Computed values

crystal  case  theory  remark  result
a free-standing (-111) film of 5 cation layers cut from monoclinic (P21/c) Hf0.5Zr0.5O2  Hf and Zr in alternate planes, with 6 H2O taken up on each face per 44 Å² cell  LDA on r2SCAN+rVV10 geometries  not checked against measurements  energy relative to the bulk monoclinic (P21/c) phase and free H2O at 0 K -436.1 meV per cation
vacuum-separated ZrO2 (011) slab containing 8 cation planes and constructed from the antipolar orthorhombic structure (space group Pbca)  indexed on a 10.1 × 5.3 × 5.1 Å cell, with 3 H2O taken up on each face per 74 Å² cell  PBEsol on r2SCAN+rVV10 geometries  not checked against measurements  energy relative to the bulk monoclinic (P21/c) phase and free H2O at 0 K 179.1 meV per cation; energy of the crystal that it was cut from relative to the bulk monoclinic (P21/c) phase 41.0 meV per cation
vacuum-separated HfO2 (100) slab containing 6 cation planes and constructed from the antipolar orthorhombic structure (space group Pbca)  indexed on a 10.0 × 5.2 × 5.0 Å cell, with 2 H2O taken up on each face per 26 Å² cell  PBEsol on r2SCAN+rVV10 geometries  not checked against measurements  energy relative to the bulk monoclinic (P21/c) phase and free H2O at 0 K 0.0 meV per cation; energy of the crystal that it was cut from relative to the bulk monoclinic (P21/c) phase 42.3 meV per cation